First-principles data

Au4Pt (space group I4/m, #87), (101) surface plane, slab thickness = 3.4 Å by r²SCAN (remark: doubtful) -> density of states within about 0.2 eV of the Fermi level 0.388 states/eV per atom